Calculated properties

the aqueous-phase conversion of [Ca(NO3)(H2O)6]⁺ to [Ca(NO3)(OH)(H2O)5] with release of H⁺ (ligand, in any protonation state: nitrate) was studied in r2SCAN-D4/SMD//B3LYP-D4 with no outer waters and a literature proton hydration energy (remark: the same calculation in ωB97M-V/SMD missed its lab check; the method's mean absolute error on like measurements is 4.0 log units), where its pKa at 25 °C equals 16.6.
Within r2SCAN-D4/SMD//B3LYP-D4 with 12 explicit outer waters, the aqueous-phase conversion of [Ru(HSO4)(H2O)5]⁺ to [Ru(SO4)(H2O)5] with release of H⁺ (ligand, in any protonation state: sulfate) (remark: the same calculation in ωB97M-V/SMD missed its lab check; the method's mean absolute error on like measurements is 2.6 log units) is found to have a pKa at 25 °C of -1.9.
the aqueous-phase conversion of [ScF2(H2O)4]⁺ to [ScF2(OH)(H2O)3] with release of H⁺ was studied in LC-ωPBE-D3(BJ)/SMD//B3LYP-D4 with no outer waters and a literature proton hydration energy (remark: the same calculation in ωB97M-V/SMD missed its lab check; the method's mean absolute error on like measurements is 4.1 log units), where its pKa at 25 °C equals 7.3.
the aqueous-phase deprotonation [Fe(C3H4N2)2(H2O)4]³⁺ → [Fe(C3H4N2)2(OH)(H2O)3]²⁺ + H⁺ (ligand, in any protonation state: imidazole) was studied in ωB97M-V/SMD//B3LYP-D4 with 12 explicit outer waters (remark: this method missed its lab check; the method's mean absolute error on like measurements is 1.6 log units), where its pKa at 25 °C equals 3.3 and its standard Gibbs energy of reaction at 25 °C equals 19.1 kJ/mol.
the aqueous equilibrium [Sn(C3H3O4)(H2O)3]⁺ ⇌ [Sn(C3H2O4)(H2O)2] + H2O + H⁺ (ligand, in any protonation state: malonate) was studied in ωB97M-V/SMD//B3LYP-D4 with no outer waters and a literature proton hydration energy (remark: this method missed its lab check; the method's mean absolute error on like measurements is 4.1 log units), where its pKa at 25 °C equals -3.6 and its standard Gibbs energy of reaction at 25 °C equals -20.4 kJ/mol.
the reaction [MoOF(OH)3(H2O)]⁻(aq) ⇌ [MoOF(OH)4]²⁻(aq) + H⁺(aq) was studied in ωB97M-V/SMD//B3LYP-D4 with no outer waters and a literature proton hydration energy (remark: this method missed its lab check; the method's mean absolute error on like measurements is 4.1 log units), where its pKa at 25 °C equals 14.5 and its standard Gibbs energy of reaction at 25 °C equals 82.5 kJ/mol.
the aqueous-phase conversion of [In(CH2N5)(CH3N5)(OH)(H2O)3]⁺ to [In(CH2N5)2(OH)(H2O)3] with release of H⁺ (ligand, in any protonation state: 5-aminotetrazolate) was studied in ωB97M-V/SMD//B3LYP-D4 with 12 explicit outer waters (remark: this method missed its lab check; the method's mean absolute error on like measurements is 1.6 log units), where its pKa at 25 °C equals 7.2 and its standard Gibbs energy of reaction at 25 °C equals 41.0 kJ/mol.
H⁺ release from [Hg(C6H5N3)(H2O)5]²⁺ yielding [Hg(C6H5N3)(OH)(H2O)]⁺ + 3 H2O in water (ligand, in any protonation state: benzotriazole) was studied in r2SCAN-D4/SMD//B3LYP-D4 with 12 explicit outer waters (remark: the same calculation in ωB97M-V/SMD missed its lab check; the method's mean absolute error on like measurements is 2.6 log units), where its pKa at 25 °C equals 0.8.
the aqueous equilibrium [Ce(C2H6O7P2)(H2O)7]²⁺ ⇌ [Ce(C2H6O7P2)(OH)(H2O)5]⁺ + H2O + H⁺ (ligand, in any protonation state: 1-hydroxyethane-1,1-diphosphonate) was studied in ωB97M-V/C-PCM//B3LYP-D4 with no outer waters and a literature proton hydration energy (remark: the same calculation in ωB97M-V/SMD missed its lab check), where its pKa at 25 °C equals -6.1.
Within ωB97M-V/SMD//B3LYP-D4 with 12 explicit outer waters plus a DLPNO-CCSD(T) correction found without them, the aqueous-phase conversion of [Co(SO4)(H2O)5]⁺ to [Co(SO4)(OH)(H2O)4] with release of H⁺ (ligand, in any protonation state: sulfate) (remark: the same calculation in ωB97M-V/SMD missed its lab check; the method's mean absolute error on like measurements is 1.9 log units) is found to have a pKa at 25 °C of 5.3.
Within r2SCAN-D4/SMD//B3LYP-D4 with no outer waters and a literature proton hydration energy, the aqueous equilibrium [Mg(C4H5O6)(H2O)5]⁺ ⇌ [Mg(C4H4O6)(H2O)5] + H⁺ (ligand, in any protonation state: L-tartrate) (remark: the same calculation in ωB97M-V/SMD missed its lab check; the method's mean absolute error on like measurements is 4.0 log units) is found to have a pKa at 25 °C of 0.6.
Within PBE0-D3(BJ)/SMD//B3LYP-D4 with 12 explicit outer waters, the equilibrium between [Ba(C2HO4)(H2O)7]⁺ + H2O and [Ba(C2O4)(H2O)8] + H⁺ in water (ligand, in any protonation state: oxalate) (remark: the same calculation in ωB97M-V/SMD missed its lab check; the method's mean absolute error on like measurements is 2.2 log units) is found to have a pKa at 25 °C of 3.1.
Within ωB97M-V/C-PCM//B3LYP-D4 with no outer waters and a literature proton hydration energy, the equilibrium between [Sr(C3H3O4)(H2O)6]⁺ + H2O and [Sr(C3H2O4)(H2O)7] + H⁺ in water (ligand, in any protonation state: malonate) (remark: the same calculation in ωB97M-V/SMD missed its lab check) is found to have a pKa at 25 °C of 6.6.
the acid dissociation [MoOF(OH)2(H2O)2] ⇌ [MoOF(OH)3(H2O)]⁻ + H⁺ in water was studied in r2SCAN-D4/SMD//B3LYP-D4 with no outer waters and a literature proton hydration energy (remark: the same calculation in ωB97M-V/SMD missed its lab check; the method's mean absolute error on like measurements is 4.0 log units), where its pKa at 25 °C equals 3.4.
Within PBE0-D3(BJ)/SMD//B3LYP-D4 with 12 explicit outer waters, the acid dissociation [Ni(CH2N5)2(H2O)4] ⇌ [Ni(CH2N5)2(OH)(H2O)3]⁻ + H⁺ in water (ligand, in any protonation state: 5-aminotetrazolate) (remark: the same calculation in ωB97M-V/SMD missed its lab check; the method's mean absolute error on like measurements is 2.2 log units; a species may have a lower form) is found to have a pKa at 25 °C of 9.6.
the reaction [LaF4(H2O)3]⁻(aq) ⇌ [LaF4(OH)(H2O)2]²⁻(aq) + H⁺(aq) was studied in PBE0-D3(BJ)/SMD//B3LYP-D4 with 12 explicit outer waters (remark: the same calculation in ωB97M-V/SMD missed its lab check; the method's mean absolute error on like measurements is 2.2 log units), where its pKa at 25 °C equals 14.4.
Within r2SCAN-D4/SMD//B3LYP-D4 with no outer waters and a literature proton hydration energy, the acid ionization of [Sr(C3H2O4)(H2O)7] to [Sr(C3H2O4)(OH)(H2O)5]⁻ and H⁺ with loss of H2O in aqueous solution (ligand, in any protonation state: malonate) (remark: the same calculation in ωB97M-V/SMD missed its lab check; the method's mean absolute error on like measurements is 4.0 log units) is found to have a pKa at 25 °C of 18.2.
the acid dissociation [Ni(C3H4N2)2(H2O)4]²⁺ ⇌ [Ni(C3H4N2)2(OH)(H2O)3]⁺ + H⁺ in water (ligand, in any protonation state: pyrazole) was studied in PBE0-D3(BJ)/SMD//B3LYP-D4 with 12 explicit outer waters (remark: the same calculation in ωB97M-V/SMD missed its lab check; the method's mean absolute error on like measurements is 2.2 log units), where its pKa at 25 °C equals 7.0.
the aqueous-phase conversion of [Ru(C2H4NO2)(H2O)4]⁺ to [Ru(C2H4NO2)(OH)(H2O)3] with release of H⁺ (ligand, in any protonation state: glycinate) was studied in ωB97M-V/SMD//B3LYP-D4 with 12 explicit outer waters plus a DLPNO-CCSD(T) correction found without them (remark: the same calculation in ωB97M-V/SMD missed its lab check; the method's mean absolute error on like measurements is 1.9 log units), where its pKa at 25 °C equals 10.3.
Within r2SCAN-D4/SMD//B3LYP-D4 with no outer waters and a literature proton hydration energy, the aqueous equilibrium [TaO(C2H4NO2)(OH)3]⁻ + H2O ⇌ [TaO(C2H4NO2)(OH)4]²⁻ + H⁺ (ligand, in any protonation state: glycinate) (remark: the same calculation in ωB97M-V/SMD missed its lab check; the method's mean absolute error on like measurements is 4.0 log units) is found to have a pKa at 25 °C of 16.1.
Within ωB97M-V/SMD//B3LYP-D4 with no outer waters and a literature proton hydration energy, the aqueous equilibrium [Co(C6H5O7)(H2O)3] ⇌ [Co(C6H4O7)(H2O)3]⁻ + H⁺ (ligand, in any protonation state: citrate) (remark: this method missed its lab check; the method's mean absolute error on like measurements is 4.1 log units) is found to have a pKa at 25 °C of 5.3 and a standard Gibbs energy of reaction at 25 °C of 30.4 kJ/mol.
the aqueous equilibrium [Mg(C2HO4)(H2O)4]⁺ ⇌ [Mg(C2O4)(H2O)4] + H⁺ (ligand, in any protonation state: oxalate) was studied in r2SCAN-D4/SMD//B3LYP-D4 with no outer waters and a literature proton hydration energy (remark: the same calculation in ωB97M-V/SMD missed its lab check; the method's mean absolute error on like measurements is 4.0 log units), where its pKa at 25 °C equals 0.6.
Within r2SCAN-D4/SMD//B3LYP-D4 with 12 explicit outer waters, H⁺ release from [Sc(C6H5O2)(H2O)6]²⁺ yielding [Sc(C6H4O2)(H2O)4]⁺ + 2 H2O in water (ligand, in any protonation state: catecholate) (remark: the same calculation in ωB97M-V/SMD missed its lab check; the method's mean absolute error on like measurements is 2.6 log units) is found to have a pKa at 25 °C of -5.6.
the reaction [Ba(H2O)9]²⁺ ⇌ [Ba(OH)(H2O)7]⁺ + H2O + H⁺ in aqueous solution was studied in PBE0-D3(BJ)/SMD//B3LYP-D4 with 12 explicit outer waters (remark: the same calculation in ωB97M-V/SMD missed its lab check; the method's mean absolute error on like measurements is 2.2 log units), where its pKa at 25 °C equals 9.5.